Within r2SCAN meta-GGA, beta-Cu<sub>2</sub>BaS<sub>2</sub> is found to have an E above hull of 19 meV per atom, a cohesive energy per atom of 4.26 eV atom⁻¹ and a mass per unit volume of 5.71 g/cm3.
Within r2SCAN meta-GGA, Cd<sub>5</sub>OS<sub>4</sub> (space group I-4m2, tetragonal) is found to have an E above hull of 48 meV per atom, a cohesive energy per atom of 2.85 eV atom⁻¹ and a mass per unit volume of 5.07 g/cm3.